Calculated properties

At the r2SCAN+rVV10 level, the reaction MoOF4 → MoOF3* + F* at a full inhibitor layer of butanethiol (bound by BuSH → C4H9S* + ½ H2; 5.9 per nm²), less one molecule per cell, on bare (110) face of molybdenum (1.54 nm² periodic slab model) (remark: not checked against measurements; the inhibitors move aside, over an unknown barrier; the top may be a constrained point on the way into the layer) shows a transition-state energy (relative to the separated reactants) of -1.37 eV. According to rev-vdW-DF2, the band of the rock of CH3 bonded to N (the 3rd highest in wavenumber of 3 such; 2 modes per cell) at the reacting site before the step NMe2* + H* → HNMe2 (earlier: HNMe2 dissociates at a bond to H) on bare (0001)-oriented Ru (slab model with a cell area of 1.0 nm²) (remark: not checked against measurements) has an infrared intensity (per cell, field normal to the surface) of 0.0 km/mol. At the HSE06 on r2SCAN geometries level, tellurium on an oxygen site at an I2-type (0001) stacking fault in ZnO (zinc monoxide) (space group P63mc) (q = 0) (remark: not checked against measurements) shows a segregation energy (on the site nearest the fault plane, negative if bound) of -0.193 eV. At the HSE06 ΔSCF on r2SCAN+rVV10 geometries level, an O atom (bonded to H and C, and to Hf of the surface; donating an H bond to O) of intact adsorbed MeOH on OH-terminated amorphous HfO2 (6.7 OH nm⁻²) (surface coverage 0.84 nm⁻²) (remark: its lab check passed, but had no case like this; one small patch, and a learned potential made the glass) shows a core-level O 1s binding energy (from the vacuum level of the adsorbate-free surface, calibrated to one measured line) of 537.69 eV and a core-level O 1s binding-energy shift (relative to the substrate's own line) of 3.34 eV. According to PBE0-D3(BJ)/SMD//B3LYP-D4, the aqueous cleavage of the Si-O bond of Si(CH3)2(OH)-OH (a cluster model of a low-k organosilicate) by F⁻ (3 further explicit waters, etchant at 1 mol/L, associative path) (remark: this method missed its lab check; the change with temperature is unreliable) has a log10 of the Eyring rate per bond in s⁻¹ (80 °C, 1 mol/L of etchant) of -3.2. At the optB88-vdW//rev-vdW-DF2 level, the elementary step CH2CC* + * → CHCC* + H* on Co(0001) (remark: the same calculation in rev-vdW-DF2 missed its lab check) shows an activation barrier from the adsorbed reactant of 0.92 eV. At the LC-ωPBE-D3(BJ)/SMD//B3LYP-D4 level, Si–O bond cleavage in Si(OH)3-OSiH3 (a cluster model of SiO2) by NH3 in aqueous solution (extra explicit waters: 3, etchant: 1 M, mechanism: associative) (remark: this method missed its lab check) shows a Gibbs energy barrier at 25 °C (largest rise from the reactants or any minimum reached first) of 115.3 kJ/mol and a log10 of the Eyring rate per bond in s⁻¹ (25 °C, 1 mol/L of etchant) of -7.4. At the DD-r2SCAN level, interstitial Ta in 4H-SiC (space group P63mc) (net spin 1 μB at charge +4 and 0 μB at charge +3) (remark: the same atoms are lower as another defect; an unsure charge correction; such values missed their lab check) shows an emission width at 0 K (electron capture at charge +4) of 0.34 eV.